Computed values

- CdZnAt4 (P2/m, monoclinic): r²SCAN+D3(BJ) calculated band gap 1.73 eV
- SnZrRaBaO6 (F-43m, cubic): MS0 calculated band gap 4.50 eV
- NiWB (Cmcm, orthorhombic): optB88-vdW calculated band gap 0.00 eV
- AgCuCl6 (P312): PBEsol calculated band gap 0.00 eV
- La2Ni3P4 (P-4m2): HSE06 calculated band gap 0.00 eV
- SiS2F5 (C2/m, monoclinic): LDA calculated band gap 0.00 eV
- MgSrSeTe (R3m, rhombohedral): PBEsol calculated band gap 1.81 eV
- Al2Ga4P3As3 (P-4m2, tetragonal), +4.5% [100] uniaxial strain, lateral dimensions fixed: HSE06 calculated band gap 1.75 eV
- Cu2CaSiS4 (I-42m, tetragonal), +1.6% [100] uniaxial strain, lateral dimensions fixed: r2SCAN calculated band gap 2.12 eV
- GaRe3 (Fm-3m, cubic), keeping the Mn3Ga lattice: HSE06 calculated band gap 0.00 eV
- NiSi2 (Fm-3m, cubic), ε_biax = +2.25% in the (110) plane, all other strains zero: r2SCAN calculated band gap 0.00 eV
- ZnSr2Te2F2 (P-4m2, tetragonal), (100)-plane biaxial strain: +3.6%: DD-RSH-CAM calculated band gap 2.62 eV